Simulation summary

RuPd3SiGe3 (space group Pm)
functional: LDA
remark: doubtful: it includes the strain energy of another functional's geometry
formation energy: -0.49 eV/atom